DFT results

Calculations on an O vacancy with added F near the interface of SiO2 on Si0.75Ge0.25(001) strained to Si (1.8 Å into the a-SiO2 from interface 1) with HISS (remark: one site in one model; not checked against measurements) yield a binding energy (positive if bound) relative to a free F atom (charge 0 before and after) of 4.57 eV and a binding energy (positive if bound) relative to a free F atom (Fermi level at the CBM of Si0.75Ge0.25) of 4.65 eV. Calculations on a Si dangling bond (backed by three C) with added F near the interface of nitrided SiO2 on the polar faces of 4H-SiC (0.7 Å into the 4H-SiC from interface 1, the Si face, (0001), of 4H-SiC against nitrided SiO2) with r²SCAN (remark: one site in one model; the site was built around H, so may be tight; a lower structure may be missing; not checked against measurements) yield a binding energy (positive if bound) relative to a free F atom (charge 0 before and after) of 6.59 eV, a binding energy (positive if bound) relative to a free F atom (Fermi level at the VBM of 4H-SiC) of 5.52 eV, a binding energy (positive if bound) relative to a free F atom (Fermi level at mid-gap of 4H-SiC) of 6.59 eV and a binding energy (positive if bound) relative to a free F atom (Fermi level at the CBM of 4H-SiC) of 6.43 eV. With HSE, we obtain for defect complex of an oxygen vacancy and an added fluorine atom near the a-HfO2/a-In2O3 heterointerface (1.0 Å into the a-HfO2 from interface 1) (remark: one site in one model; a lower structure may be missing; not checked against measurements) a binding energy (positive if bound) relative to a free F atom (Fermi level at the VBM of amorphous In2O3) of 3.00 eV, a binding energy (positive if bound) relative to a free F atom (Fermi level at mid-gap of amorphous In2O3) of 4.01 eV and a binding energy (positive if bound) relative to a free F atom (Fermi level at the CBM of amorphous In2O3) of 5.03 eV. Calculations on substitutional N on the O site plus added F near the a-SiO2/a-InGaZnO4 heterointerface (interface model 2) (6.4 Å into the a-InGaZnO4 from interface 1) with r²SCAN (remark: one site in one model; a nearby site is lower; a lower state of another sort isn't counted; includes a wider rearrangement of the stack; not checked against measurements) yield a binding energy (positive if bound) relative to a free F atom (charge +1 before and after) of 3.81 eV. With HISS, we obtain for a Ge dangling bond (backed by three Ge) with added F near the interface of nitrided GeO2 on Ge(001) (0.9 Å into the Ge from interface 1) (remark: one site in one model; the site was built around H, so may be tight; a lower structure may be missing; not checked against measurements) a binding energy (positive if bound) relative to a free F atom (charge 0 before and after) of 4.34 eV, a binding energy (positive if bound) relative to a free F atom (Fermi level at the VBM of Ge) of 4.34 eV, a binding energy (positive if bound) relative to a free F atom (Fermi level at mid-gap of Ge) of 4.14 eV and a binding energy (positive if bound) relative to a free F atom (Fermi level at the CBM of Ge) of 3.68 eV. Calculations on a regular Si-Si bond with added F near the interface of SiO2 on Si(001) (0.2 Å into the amorphous SiO2 from interface 2) with HSE (remark: one site in one model; not checked against measurements) yield a binding energy (positive if bound) relative to a free F atom (Fermi level at the VBM of Si) of 4.07 eV and a binding energy (positive if bound) relative to a free F atom (Fermi level at mid-gap of Si) of 3.51 eV. Calculations on an O vacancy with added F near the Si4O5N2/Si(001) interface (0.3 Å into the a-Si4O5N2 from interface 1) with HISS (remark: one site in one model; not checked against measurements) yield a binding energy (positive if bound) relative to a free F atom (charge 0 before and after) of 4.60 eV, a binding energy (positive if bound) relative to a free F atom (Fermi level at mid-gap of Si) of 4.60 eV and a binding energy (positive if bound) relative to a free F atom (Fermi level at the CBM of Si) of 4.80 eV. With r²SCAN, we obtain for an O vacancy with added F near the interface of amorphous Al2O3 on amorphous InGaZnO4 (2.5 Å into the amorphous InGaZnO4 from interface 2) (remark: one site in one model; a nearby site is lower; a lower state of another sort isn't counted; not checked against measurements) a binding energy (positive if bound) relative to a free F atom (charge +1 before and after) of 6.14 eV.